Task: estimate the PET-OMat-S (machine-learned potential) result for Cu$_{3}$Ag$_{5}$ (space group P4/mmm).
Answer: lowest optical-branch frequency at the BZ center (negative for an imaginary mode) 46.37 1/cm

Task: estimate the HSE result for rock-salt GaTe (space group Fm-3m) (+1.5% biaxial strain in the (001) plane).
Answer: lowest optical-branch frequency at the BZ center (negative for an imaginary mode) 35.40 1/cm

Q: What does EAM (force field) give for Ni$_{3}$Mo (space group Pmmm) (fixed MoPt$_{3}$ cell)?
A: The lowest optical-branch frequency at the BZ center (negative for an imaginary mode) is 15.61 1/cm.

Q: What does PET-MAD-S 1.6 (machine-learned potential) give for Zn$_{2}$Ag$_{2}$LaMg (space group P$\bar{3}$m1)?
A: The lowest optical-branch frequency at the BZ center (negative for an imaginary mode) is 56.20 1/cm.

Task: estimate the GGA-PBEsol result for Pd$_{2}$ZrLuSb$_{2}$ (space group P$\bar{3}$m1) (fixed LaZrPd$_{2}$Sb$_{2}$ cell).
Answer: lowest optical-branch frequency at the BZ center (negative for an imaginary mode) -72.67 1/cm

Task: estimate the r²SCAN result for cesium metaniobate (CsNbO$_{3}$) (space group R3m).
Answer: lowest optical-branch frequency at the BZ center (negative for an imaginary mode) 153.0 1/cm

Task: estimate the PET-OMat-S (machine-learned potential) result for Ni$_{2}$TaAs$_{2}$ (space group P$\bar{3}$m1).
Answer: lowest optical-branch frequency at the BZ center (negative for an imaginary mode) 92.36 1/cm

Q: What does HSE give for InLuY$_{2}$Mg$_{2}$ (space group P$\bar{3}$m1) (biaxially strained by +0.75% in the (0001) plane)?
A: The lowest optical-branch frequency at the BZ center (negative for an imaginary mode) is 77.42 1/cm.